DFT results

When the In_{Hf}–H_{i} center in baddeleyite-type hafnia (charge +1, spin 1/2, about C1 symmetry, nucleus: Hf with 7 O at 2.05 to 2.27 Å, 2.11 Å from the atom with the most spin) is calculated with HSE06, the spin density integrated over the atom's Voronoi cell is -0.007 electrons, the PAW-sphere p spin population of the atom is -0.001 electrons and the d-orbital spin population in the atom's PAW sphere is -0.008 electrons.